Simulation summary

With r²SCAN, we obtain for GaSr6N5 (P63/mcm) a quadrupole coupling size (Ga) of 86.5 MHz and a highest NQR line (Ga) of 43.3 MHz.